DFT results

reaction Cu(P(CH3)3)(acac)* → Cu(P(CH3)3)* + acac* on Cu(111), acac: acetylacetonate by harmonic transition-state theory on r2SCAN+rVV10//rev-vdW-DF2 (remark: the same calculation in rev-vdW-DF2 missed its lab check on barriers) => log10 k_fwd (s⁻¹) at 200 °C 9.5, log10 k_fwd (s⁻¹) at 300 °C 10.1, log10 k_fwd (s⁻¹) at 400 °C 10.5, log10 of the reverse rate constant in s⁻¹ at 300 °C, per site at unit coverages 12.1, reactive sticking coefficient at 300 °C (log10) 0.0
gas-phase reaction cyclo[C(CH3)CH2CH2CH2CH2CH] → cyclo[C(CH3)CHCH2CH2CH2CH] + H by a collision-limit estimate on PBE0-D3(BJ) with Lindemann falloff (remark: not checked against measurements) => log10 of the upper limit to the rate constant in s⁻¹ at 300 °C in 100 Pa of N₂ -13.1
Al/Mo co-substituted rutile TiO₂ (2 Al and 1 Mo per 8 f.u., each replacing one Ti), lowest-energy atomic arrangement found, Imm2 after optimization at zero stress by DD-PBE0 on r2SCAN+rVV10 geometries (remark: not checked against measurements) => calculated band gap Eg 2.95 eV
amorphous In-Ga-Zn oxide (In:Ga:Zn = 2:1:3), O atom (bonded to 1 In and 3 Zn; 2.91 Å from the defect) at interstitial H (charge -1; as H on metal; nearest metals Ga at 1.7 Å, Zn at 2.0 Å, Zn at 2.4 Å, Zn at 2.8 Å and Zn at 3.2 Å) by LAK on r2SCAN geometries (remark: such values missed their lab check; a learned potential made the glass; usually not the lowest form at this charge; the sign means little, as η is near 1) => electric quadrupole coupling constant C_Q of the O-17 nucleus -2.31 MHz
unsupported 3-cation-layer HfO₂ (101) slab cleaved from the tetragonal P42/nmc phase, lattice allowed to relax in the film plane, areas evaluated as cut, nothing adsorbed, axes of the 3.6 × 3.6 × 5.2 Å cell by r2SCAN+rVV10 (remark: not checked against measurements; the film left that phase as it relaxed, and what it became depends on the search) => surface excess energy per unit area relative to the parent crystal, averaged over both sides 1.249 J/m2, ΔE_tot w.r.t. the bulk P21/c phase 708.8 meV per cation, abs. face-to-face vacuum-level offset 0.00 eV
Ni at the Σ5 (001) twist grain boundary in fcc Rh, most stable site, one solute atom per 0.72 nm² by r²SCAN => shortest Ni-Rh distance from the solute 2.62 Å, Bader partial charge of the Ni impurity atom 0.23 e, magnetic moment of the Ni solute (Hirshfeld) 0.68 Bohr magnetons, V_Vor(Ni solute) 13.1 Å^3
HO2 adsorbed on α-cristobalite SiO2(101) with 4.9 single silanols per nm², coverage 0.61 per nm², intact by r2SCAN+rVV10 => surface deformation energy 0.20 eV, E(adsorbate in adsorbed geometry) − E(relaxed free adsorbate) 0.03 eV, adsorbate-surface interaction energy E_int at the adsorbed geometry -0.99 eV, nonlocal dispersion contribution to the adsorption energy -0.10 eV, zero-point energy change upon adsorption (ΔZPE) 0.07 eV, highest normal-mode wavenumber of the adsorbate in the harmonic approximation 2981 cm-1
cubic W (Im3̄m), off-center B on W's site by r²SCAN (remark: not checked against measurements) => defect formation energy relative to the lowest-energy B site 0.64 eV
the gas-phase dissociative ionization e⁻ + CF3SO3H → CF3SO2⁺ (as loosely held pieces) + OH + 2 e⁻, parent molecule: trifluoromethanesulfonic acid by CCSD(T)//ωB97X-D3(BJ) (remark: not checked against measurements) => thermochemical onset at 0 K 13.20 eV
dissociation of adsorbed CF₂C(O)O into adsorbed CFC(O)O and F on Ru(0001) by RPBE//rev-vdW-DF2 => transition-state energy relative to the adsorbed reactant 0.53 eV
gaseous WMe5, name: pentamethyltungsten by ωB97X-D3(BJ) => Hirshfeld charge of the tungsten atom 0.58 e, least positive Hirshfeld (stockholder) charge on one coordinated methyl group -0.13 e, most positive net charge on a single CH3 ligand from Hirshfeld population analysis -0.07 e, Hirshfeld atomic spin population of tungsten 0.87, lowest spin population on any one methyl ligand from Hirshfeld analysis 0.01, highest spin population of a single coordinated methyl group from Hirshfeld analysis 0.03
trigonal Ta₂N (P3̄m1), randomly placed Al atoms on Ta sites, defect-to-lattice-site ratio 3.0:100, corresponding to 5% of the tantalum positions by GGA-PBEsol => r.m.s. atomic displacement √⟨u²⟩ relative to the lattice sites 0.04 Å, largest principal strain against the perfect crystal at equal volume (in any cell, uncertain by up to 2 points) 0.8 %
NMe3 adsorbed on fluorinated α-Al2O3(0001), with 15.3 bridging F per nm², molecular adsorption, coverage 0.73 nm⁻² by r2SCAN+rVV10 => surface deformation energy 0.07 eV, E(adsorbate in adsorbed geometry) − E(relaxed free adsorbate) 0.00 eV, adsorbate-surface interaction energy E_int at the adsorbed geometry -0.52 eV, nonlocal dispersion contribution to the adsorption energy -0.28 eV
amorphous In-Ga-Zn oxide (In:Ga:Zn = 3:1:2), Zn atom (neighbours O at 1.94, 1.96 and 2.00 Å; H at 1.68 Å; nearest metal Zn at 3.06 Å; 1.68 Å from the defect) at an O vacancy holding one H (charge +1; as H on metal; the missing O was bonded to 3 In and 1 Zn; nearest metals Zn at 1.7 Å, In at 2.2 Å, In at 2.5 Å, In at 2.6 Å and In at 3.4 Å) by LAK on r2SCAN geometries (remark: such values missed their lab check; a learned potential made the glass; includes a lasting rearrangement of the glass) => C_Q(⁶⁷Zn) 15.5 MHz, asymmetry ηQ of the quadrupole coupling tensor 0.82
gas-phase reaction e + AlBr₃ → AlBr₂ + Br⁺ + 2e by ωB97M-V//ωB97X-D3(BJ) (remark: not checked against measurements) => thermochemical onset at 0 K 15.88 eV
rhombohedral ZnInGaO₄ (R3m), vanadium-on-indium substitution, ordered structure, charge state +2, phonon-carrier scattering neglected, directionally averaged by PBEsol (partly with r2SCAN force constants) + T-matrix and Boltzmann transport (remark: the same calculation in r2SCAN missed its lab check on dopants that give free carriers; the defect's scattering is probably a little low; the change in the bonds probably reaches beyond the atoms calculated; the real, disordered material conducts heat much less well) => lattice thermal conductivity κL (300 K, 1e17 defects/cm³) 23.2 W/m·K, phonon heat conductivity for 1 × 10¹⁸ defects per cubic centimetre at 300 K 23.1 W/m·K, 300 K lattice thermal conductivity at a defect density of 1E19 cm-3 22.1 W/m·K, phononic thermal conductivity at 300 K with 1 × 10²⁰ defects per cubic centimeter 17.2 W/m·K, 300 K lattice thermal conductivity at a defect density of 1E21 cm-3 9.10 W/m·K
gaseous AsF5, name: arsenic pentafluoride by CCSD(T)//ωB97X-D3(BJ) => first vertical ionization energy 15.74 eV
diamond cubic Si (Fd-3m), Re on Si's site, in its lowest form at each charge by r²SCAN => trace of the relaxation volume tensor for q = +1, EF at the VBM 3.3 Å^3, ΔV_rel (q = +1, EF = EC) 0.4 Å^3, dE_f/dε_∥ ((001) biaxial strain, tension positive, charge state +1, EF = E_VBM) -25 meV/%, first derivative of the defect formation energy with respect to tensile strain, [110] uniaxial stress, q = +1, Fermi level pinned at the top of the valence band -12 meV/%
a-In–Ga–Zn–O with cation ratio In:Ga:Zn = 5:1:6, O atom (bonded to 1 In and 3 Zn; 2.96 Å from the defect) at an O vacancy holding one H (charge +1; as H on metal; the missing O was bonded to 4 In; nearest metals In at 1.9 Å, In at 2.3 Å, In at 2.3 Å, In at 2.4 Å and In at 3.8 Å) by r²SCAN (remark: such values missed their lab check; a learned potential made the glass) => electric quadrupole coupling constant C_Q of the O-17 nucleus -2.51 MHz, asymmetry ηQ of the quadrupole coupling tensor 0.08
gaseous Nb(NH2)2, name: diamidoniobium by PBE0-D3(BJ)//ωB97X-D3(BJ) (remark: not checked against measurements) => first vertical ionization energy 6.79 eV, adiabatic IE 6.33 eV, EA (vertical) 0.20 eV, adiabatic electron affinity EA_ad 0.27 eV, vertical detachment energy (VDE) of the anion 0.28 eV
cyclo[CH2CH2CH2CH2CHCH] adsorbed on Mo(321) by rev-vdW-DF2 => d(C_ads–Mo_surf), shortest 2.17 Å, d(H_ads–Mo_surf), shortest 2.14 Å, longest C-C bond length in the adsorbate 1.53 Å, carbon–hydrogen bond length in the adsorbate 1.15 Å
the intermediate in the aqueous cleavage of the Si-O bond of Si(OH)2(O⁻)-OSiH3 (a cluster model of SiO2 in an alkali) by OH⁻, 3 further explicit waters, etchant at 1 mol/L, associative path; at this point: adduct by B3LYP-D4/C-PCM (remark: continuum solvation is poor at so high a charge) => Si–O distance to the leaving group 1.865 Å
HfO₂:Yb (Pca2₁, 18.8% cation-site substitution, 4.69% of O sites vacant for charge balance), cell and ions relaxed to zero stress, single Hf₂₆Yb₆O₆₁ SQS cell by GGA-PBEsol (remark: not checked against measurements; the polar phase is strongly distorted; a more distorted form of the stress-free polar phase is lower) => mean electronic dielectric constant 4.92
interstitial hydrogen near the interface between amorphous Al₂O₃ and the underlying amorphous In₃GaZn₂O₈, distance to interface 2 = 0.5 Å, in a-Al₂O₃, CN(O) = 1 at q = +1, CN(In) = 1 and CN(Zn) = 1 at q = -1 by HISS (remark: one site in one model; one charge is only metastable; its depth differs with its charge; the same calculation in HSE06 missed its lab check) => Fermi level above the amorphous In₃GaZn₂O₈ VBM at which charge states +1 and 0 have equal formation energy 6.55 eV, Fermi level above the amorphous In₃GaZn₂O₈ VBM at which charge states +1 and -1 have equal formation energy 4.07 eV
(0001) twin GB in TaN (WC prototype) by PBEsol + Landauer transport (remark: the same calculation in r2SCAN missed its lab check on pure metals' clean boundaries; sensitive to the cell, as the crystal has few channels) => resistance-area product 77.9 fΩ m², average reflection probability R 71.1 %, Landauer G/A 0.009126 ×10¹⁵ S/m²
single Sn adatom on a free-standing h-BN monolayer containing a divacancy by rev-vdW-DF2 on r2SCAN+rVV10 geometries (remark: not checked against measurements; leaving the opening costs more) => cross-layer diffusion barrier starting at the landing site 1.44 eV
zinc-blende GaP (F-43m), Si on Ga's site, charge +1, no free-carrier scattering, 1e20 defects/cm³ by PBEsol (partly with r2SCAN force constants) + T-matrix and Boltzmann transport (remark: the same calculation in r2SCAN missed its lab check on dopants that give free carriers) => ⟨τph-def⁻¹⟩ at 0.5 THz (mass difference only) 0.0039 ns⁻¹, ⟨τph-def⁻¹⟩ at 1 THz (mass difference only) 0.066 ns⁻¹, ⟨τph-def⁻¹⟩ at 1.5 THz (mass difference only) 0.39 ns⁻¹, ⟨τph-def⁻¹⟩ at 2 THz (mass difference only) 1.6 ns⁻¹, ⟨τph-def⁻¹⟩ at 3 THz (mass difference only) 20 ns⁻¹
amorphous In-Ga oxide (In:Ga = 1:2), Ga atom (bonded to 4 O; 3.20 Å from the defect) at an O vacancy (charge 0; the missing O was bonded to 4 Ga; nearest metals Ga at 1.8 Å, Ga at 2.1 Å, Ga at 2.3 Å, Ga at 2.3 Å and Ga at 3.2 Å) by HSE06 on r2SCAN geometries (remark: such values missed their lab check; a learned potential made the glass) => ⁷¹Ga QCC (C_Q) -24.9 MHz
gas-phase reaction Rh(EtCp)(cod) → Rh(cod) + EtCp, cod: 1,5-cyclooctadiene by a collision-limit estimate on CCSD(T)//PBE0-D3(BJ) with Lindemann falloff (remark: not checked against measurements) => log10 of the upper limit to the rate constant in s⁻¹ at 300 °C in 100 Pa of N₂ -16.7
clean anatase TiO₂(101) surface, ordered monolayer of the phosphonic acid C2H7O3P (R-PO(OH)2 → RPO3H* + H*, R = ethyl, H* on a surface anion), molecules packed at 5.17 per nm², 2 to a cell by optB88-vdW on rev-vdW-DF2 geometries (remark: not checked against measurements; protons moved, so the layer isn't quite the equation's product) => average reaction energy per adsorbate (uncoated surface and gas as reference, negative = favourable) -2.19 eV
gas-phase reaction e + SiH₂F₂ → SiHF₂ + H⁺ + 2e by B2GP-PLYP-D3(BJ)//ωB97X-D3(BJ) (remark: not checked against measurements) => thermochemical onset at 0 K 17.58 eV
O vacancy near the interface in HfO₂/SiO₂/Si(110), 0.6 Å into the amorphous SiO2 from interface 2, the first interface of SiO2 with HfO2, at a site bonded to 2 Hf + 1 Si, Fermi level at the VBM of Si, against O2 molecules by r²SCAN (remark: one site in one model; not checked against measurements) => defect formation energy in charge state 0 6.05 eV